Computed values

crystal, space group, method, real part of the relative permittivity at 633 nm, absorptive part ε2 of the complex permittivity for 633 nm light
Sc2Pd4ZnSn, R-3m, DFT (r2SCAN), -4.3, 6.8